Simulation summary

Task: estimate the SevenNet-l3i5 (machine-learned potential) result for trigonal cesium zinc gallium fluoride CsZnGaF6 [P312].
Answer: volume 18.3 A^3/atom

Task: estimate the HSE06 result for triclinic Cd4Zn2Se2Te3S [P1].
Answer: volume 29.2 A^3/atom

Q: What does r2SCAN give for SrCaSSe [R3m]?
A: The volume is 26.8 A^3/atom.

Task: estimate the rVV10 result for trigonal TiMo3S6Te2 [P3m1].
Answer: volume 20.7 A^3/atom

Q: What does HISS give for LaGaTe2 [Pmc21]?
A: The volume is 29.4 A^3/atom.

Task: estimate the PBEsol result for orthorhombic magnesium platinum oxide Mg2PtO4 [Cmmm].
Answer: volume 11.1 A^3/atom

Task: estimate the PET-MAD-S 1.6 (machine-learned potential) result for Na2PtSe2 [Cmc21] (+2.4% uniaxial strain along [010]).
Answer: volume 22.8 A^3/atom

Q: What does PBEsol give for InCu5Sn2 [Amm2]?
A: The volume is 15.8 A^3/atom.

Task: estimate the rSCAN result for tetragonal tin lead silicide SnPbSi6 [P-42m].
Answer: volume 24.0 A^3/atom

Task: estimate the PET-OMat-S (machine-learned potential) result for cubic intermetallic HfAuCu4 [F-43m] (at 4 GPa).
Answer: volume 13.5 A^3/atom

Task: estimate the PBEsol result for orthorhombic Sn2GeSi [Pmm2] (-2.25% uniaxial strain along [010]).
Answer: volume 27.4 A^3/atom

Q: What does r²SCAN+D3(BJ)-ATM give for orthorhombic intermetallic AgZrZnSn [Pmmm]?
A: The volume is 18.9 A^3/atom.

Task: estimate the r2SCAN result for hexagonal KHBr2 [P63/mmc].
Answer: volume 36.4 A^3/atom

Task: estimate the EAM (force field) result for tetragonal intermetallic TaMo8 [I4/mmm] (at 1.5 GPa).
Answer: volume 15.7 A^3/atom

Q: What does HSE06 give for tetragonal intermetallic Ta3Pt4 [I4/mmm]?
A: The volume is 16.4 A^3/atom.

Task: estimate the PET-OMAD-S (machine-learned potential) result for tetragonal lithium silver iodide LiAg3I4 [I-42m].
Answer: volume 33.2 A^3/atom